Within r2SCAN+rVV10//rev-vdW-DF2, the reaction Ru(EtCp)(dmpd)(g) + 4 CH3CH(CH3)OH(g) → Ru(s) + 4 CH3C(CH3)O(g) + 7 C2H4(g) (dmpd: 2,4-dimethylpentadienyl) (remark: this method missed its lab check, putting depositions too far uphill) is found to have a ΔE$_{elec}$ of reaction of 5.95 eV, a Δ$_{r}$G at 200 °C, p$_{i}$ = 1 bar for every gas of 0.11 eV, a Δ$_{r}$G at 300 °C, p$_{i}$ = 1 bar for every gas of -0.97 eV and a Δ$_{r}$G at 400 °C, p$_{i}$ = 1 bar for every gas of -2.03 eV.

Within r2SCAN+rVV10//rev-vdW-DF2, the reaction 3/2 [RhCl(CO)2]2(g) + 11 SiH3Cl(g) → Rh3Si4(s) + 7 SiCl2(g) + 6 CO(g) + 33/2 H2(g) (remark: this method missed its lab check, putting depositions too far uphill) is found to have a ΔE$_{elec}$ of reaction of 8.65 eV, a Δ$_{r}$G at 200 °C, p$_{i}$ = 1 bar for every gas of -2.67 eV, a Δ$_{r}$G at 300 °C, p$_{i}$ = 1 bar for every gas of -4.76 eV and a Δ$_{r}$G at 400 °C, p$_{i}$ = 1 bar for every gas of -6.87 eV.

the reaction Co(Me-amd)2(g) → Co(s) + 2 CH3CN(g) + 2 HCN(g) + H2(g) + 2 CH4(g) (Me-amd: N,N'-dimethylacetamidinate) was studied in optB88-vdW//rev-vdW-DF2 (remark: this method missed its lab check, putting depositions too far uphill), where its ΔE$_{elec}$ of reaction equals 2.43 eV, its Δ$_{r}$G at 200 °C, p$_{i}$ = 1 bar for every gas equals -2.26 eV, its Δ$_{r}$G at 300 °C, p$_{i}$ = 1 bar for every gas equals -3.09 eV and its Δ$_{r}$G at 400 °C, p$_{i}$ = 1 bar for every gas equals -3.93 eV.

the reaction 17/4 NbSi2(s) + Nb(N(CH3)2)5(g) → 5/4 Si3N4(s) + 21/4 NbC(s) + 19/4 SiC(s) + 15 H2(g) was studied in r2SCAN+rVV10//rev-vdW-DF2 (remark: this method missed its lab check, putting depositions too far uphill), where its ΔE$_{elec}$ of reaction equals -8.09 eV, its Δ$_{r}$G at 200 °C, p$_{i}$ = 1 bar for every gas equals -18.60 eV, its Δ$_{r}$G at 300 °C, p$_{i}$ = 1 bar for every gas equals -20.10 eV and its Δ$_{r}$G at 400 °C, p$_{i}$ = 1 bar for every gas equals -21.64 eV.